ScSi2NbO8 [I-4], neutral Nb vacancy, 48-atom cell | DFT-r2SCAN | total spin magnetic moment of the cell 5 μB | largest atomic spin magnetic moment 0.821 μB
AuIr₂Si₂ [I4/mmm] | DFT-PBEsol | electronic density of states near the Fermi level (within about 0.4 eV) 0.209 states/eV per atom
Y₄Ba₃O₉ [R3], Ce on the Y site (CeY) (site 3 of 4), 1 of 8 replaced | DFT-PBEsol | unit cell dimension a 6.064 Å | unit cell dimension c 25.41 Å | average bond length at the dopant site (6 nearest neighbors) 2.359 Å | ΔV/V (per-atom volumes) 1.017 %
CuK₂O₂(100) surface [I4/mmm], film thickness 7.7 Å | DFT-HSE06 (remark: doubtful) | E_vac − E_CBM 2.84 eV
Ba₂GeO₂Te₂(110) surface [P2₁/m], film thickness 9.3 Å | DFT-HSE06 (remark: doubtful: it includes the strain energy of another functional's geometry) | surface energy 0.41 J/m2
ZnCsAs [P6̄m2] | DFT-PBEsol | volume 29.7 Å3/atom
Al₃Co₃WTi [P4̄m2], Cr on the W site (CrW), 1 of 4 replaced | DFT-PBEsol | electronic density of states near the Fermi level (within about 0.4 eV) 1.038 states/eV per atom | spin polarization near the Fermi level 2.26 % | total spin magnetic moment of the cell 4.961 μB | largest atomic spin magnetic moment 2.167 μB
BaSrSbCl [R3m] | HISS (remark: doubtful) | electron band mass 0.44 m_0
Sn₃HfS₂Se₆ [P2/m], P on the S site (PS), 1 of 4 replaced | rVV10 (remark: doubtful) | total spin magnetic moment of the cell 0.455 μB | largest atomic spin magnetic moment 0.180 μB
MoW₇ [Im3̄m] | DFT-r2SCAN | electronic density of states near the Fermi level (within about 0.4 eV) 0.436 states/eV per atom
PtHfGe(001) surface [Pnma], film thickness 15.3 Å | HISS+SOC | surface energy 2.43 J/m2
NiSrH₆ [R3̄m] | MACE-MPA-0+D3(BJ) (machine-learned potential) | wavenumber of the lowest-lying optical phonon at the Brillouin zone centre (negative if imaginary) 95.88 cm⁻¹
Ni₃Mo₄ [P6/mmm] | DFT-PBEsol | E_form -0.01 eV per atom
Mo₄As₃P [Pm], Sb on the As site (SbAs) (site 1 of 3), 1 of 12 replaced | DFT-HSE06 | energy of substitution 1.28 eV
Sc5Al3 [P4/mmm] | DFT (LDA) (remark: doubtful: it includes the strain energy of another functional's geometry) | E_form -0.35 eV per atom
Y₄SiPTe₂ [P2/m] | DFT-HSE06 | electronic density of states near the Fermi level (within about 0.4 eV) 0.241 states/eV per atom | VRH shear modulus G 47.19 GPa | modulus of elasticity (Hill average) 116.0 GPa | Poisson's ratio (Voigt–Reuss–Hill average) 0.229 | polycrystalline longitudinal sound velocity 5.050 km/s | polycrystalline shear wave velocity 2.995 km/s
NiPt₂Si₄ [R3̄m] | DFT-r2SCAN | unit cell dimension a 3.779 Å | unit cell dimension c 25.30 Å | density 8.935 g cm⁻³ | mean nearest-neighbor separation 2.379 Å | shortest interatomic distance d_min 2.375 Å
LuNi [Pnma], (010) surface, 6.0 Å film | DFT-PBEsol | surface energy 1.60 J/m2
CrMn2C [Cmcm], (110) surface, 7.6 Å film | MACE-MPA-0 (machine-learned potential) | surface energy 3.09 J/m2
Pd₃IrGe₂Si₂ [Pm] | r²SCAN-L | electronic density of states near the Fermi level (within about 0.4 eV) 0.264 states/eV per atom
RuNiCu [P3m1], Ir substituting for Ru, 1 in 9 | r²SCAN-L | electronic density of states near the Fermi level (within about 0.4 eV) 1.198 states/eV per atom
MgSbSe2I [C2/m], (100) surface, 19.8 Å film | DFT (LDA) | theoretical direct band gap 0.915 eV
Mn₂As₂O₇ (manganese(II) pyroarsenate) [C2/m], (110) surface plane, film thickness 10.4 Å | HLE17 (remark: not the ground state) | total magnetic moment per atom 0.91 μB/atom
Mn2Fe10Pt2CoNi [Imm2] | DFT-r2SCAN | E_form -0.15 eV per atom